Computed values

orthorhombic CaCO3 (space group Ama2); RPBE; computed E_gap: 4.70 eV